DFT results

Task: estimate the r2SCAN shifted to the HSE06 gap result for MgP8N14 (Cmcm).
Answer: refractive index na at 589 nm 2.02, nb(589 nm) 2.01 and c-axis refractive index at 589 nm 2.02